DFT results

crystal  symmetry  system  theory  remark  result
Fe5Ni3B4  Amm2  -  PBEsol  -  density of states within about 0.4 eV of the Fermi level 0.776 states/eV per atom; spin polarisation near the Fermi level -14.57 %; largest spin moment on one atom 1.839 μB
Hf3VS4Se4  Pm  2D sheet, 2 ML  r2SCAN  -  density of states within about 0.2 eV of the Fermi level 0.177 states/eV per atom; spin polarisation near the Fermi level 79.45 %; largest spin moment on one atom 1.246 μB
Sr2Lu2CP2  P-6m2  neutral C vacancy (VC), 28-atom supercell, -0.75% in-plane biaxial strain, (0001)-oriented in the ordered crystal's frame  PBEsol  -  density of states within about 0.4 eV of the Fermi level 0.396 states/eV per atom
Hf3Zr2N4  C2/m  -  PBEsol  -  density of states within about 0.2 eV of the Fermi level 0.378 states/eV per atom
Mg2NbIr  F-43m  -  N12  doubtful: it includes the strain energy of another functional's geometry  energy of formation -0.3 eV per atom
CrFe2Rh3  Cmmm  (010)-oriented surface, 5.6-Å-thick slab  r2SCAN  doubtful  work function 4.8 eV
W3MoGe4Si4  P4mm  neutral Ge vacancy (VGe) (next to 1 Mo, 5 Si and 4 W), supercell of 48 atoms  HSE06  -  density of states within about 0.4 eV of the Fermi level 0.213 states/eV per atom
RbKSn2Bi2  P3m1  Te substituting for Bi (site 2 of 2), 1 in 8  PET-OMat-S+D3(BJ) (machine-learned potential)  -  substitution energy -0.5 eV
YScAsTe  R3m  -  SevenNet-0 (machine-learned potential)  -  bulk modulus 63 GPa
Cu5Sn  R32  -  vdW-DF3-opt2  -  volume 13 Å³ per atom
Mo3VSe8  P-6m2  neutral Mo vacancy (Vac_Mo) (site 2 of 2), supercell of 36 atoms  HSE06  doubtful  net spin moment of the cell 6.767 μB
MoRu2Ni  Imm2  (100)-oriented surface, 6.8-Å-thick slab  HSE06  -  calculated band gap 0.0 eV